potassium nitrite (space group No. 8) / DFT (PBEsol) (remark: without LO-TO splitting) / highest Γ-point phonon frequency: 1332 cm-1
Lu2OSeF2 (space group No. 166) / r2SCAN meta-GGA (remark: without LO-TO splitting) / highest Γ-point phonon frequency: 544 cm-1
Ca6InGaO2 (space group No. 225), at 2 GPa / HSE06 hybrid DFT (remark: without LO-TO splitting) / highest Γ-point phonon frequency: 348 cm-1
Al4BNP4 (space group No. 160) / DFT (PBEsol) (remark: without LO-TO splitting) / highest Γ-point phonon frequency: 709 cm-1
AlB2N3 (space group P-4m2), +0.5% biaxial strain in the (001) plane / DFT (PBEsol) (remark: without LO-TO splitting) / highest Γ-point phonon frequency: 1143 cm-1
B2 TiCo (space group No. 221), +1% biaxial strain in the (110) plane / r2SCAN meta-GGA (remark: without LO-TO splitting) / highest Γ-point phonon frequency: 243 cm-1
SrCoO6Cl (space group No. 149) / r2SCAN meta-GGA (remark: without LO-TO splitting) / highest Γ-point phonon frequency: 754 cm-1
Mg2EuAs2 (space group No. 164) / r2SCAN meta-GGA (remark: without LO-TO splitting) / highest Γ-point phonon frequency: 274 cm-1
InGa3Te2Se2 (space group No. 160) / DFT-LDA (remark: without LO-TO splitting) / highest Γ-point phonon frequency: 291 cm-1
CoNiCu (space group No. 156) / DFT (PBEsol) (remark: without LO-TO splitting) / highest Γ-point phonon frequency: 281 cm-1
PtN2O2 (space group No. 166), at 3 GPa / r2SCAN+rVV10 (remark: without LO-TO splitting) / highest Γ-point phonon frequency: 2419 cm-1
InAl3P2As2 (space group No. 160), +2% biaxial strain in the (0001) plane, other dimensions held / r2SCAN meta-GGA (remark: without LO-TO splitting) / highest Γ-point phonon frequency: 440 cm-1